{"formula": "half-OH, half-H terminated Si(100)-(2×1) surface (one of each per dimer, every OH on the same side of the row)", "case": "etch step (*Si)2(*SiH)Si(OH) + HF(g) → (*Si)2(*SiH)SiF + H2O(g) (HF replacing OH), cell area 1.18 nm²", "xc": "transition-state theory on rev-vdW-DF2//r2SCAN+rVV10", "remark": "r2SCAN+rVV10 missed its lab check on barriers", "log10 of the reaction rate per free site (s⁻¹) from the gas at 1 Torr and 250 °C": 0.7, "log10 of the reaction rate per free site (s⁻¹) from the gas at 1 Torr and 600 °C": 1.2, "common logarithm of the elementary-step rate constant in s⁻¹ at 25 °C, referenced to the adsorbed state": -1.3, "common logarithm of the elementary-step rate constant in s⁻¹ at 250 °C, referenced to the adsorbed state": 4.4, "common logarithm of the elementary-step rate constant in s⁻¹ at 600 °C, referenced to the adsorbed state": 7.4}
{"formula": "α-cristobalite SiO2(101) with 4.9 F atoms per nm²", "case": "ligand transfer F* + HCl → Cl* + HF, which hands Cl to a top Si atom (originally bonded to 3 O and 1 F), cell area 1.63 nm²", "xc": "transition-state theory on ωB97M-V//r2SCAN+rVV10 with a CCSD(T) cluster correction", "remark": "r2SCAN+rVV10 missed its lab check on barriers", "log10 of the reaction rate per free site (s⁻¹) from the gas at 1 Torr and 150 °C": -19.8, "log10 of the reaction rate per free site (s⁻¹) from the gas at 1 Torr and 250 °C": -15.5, "log10 of the reaction rate per free site (s⁻¹) from the gas at 1 Torr and 350 °C": -12.6, "common logarithm of the elementary-step rate constant in s⁻¹ at 150 °C, referenced to the adsorbed state": -13.2, "common logarithm of the elementary-step rate constant in s⁻¹ at 250 °C, referenced to the adsorbed state": -8.6, "common logarithm of the elementary-step rate constant in s⁻¹ at 350 °C, referenced to the adsorbed state": -5.5}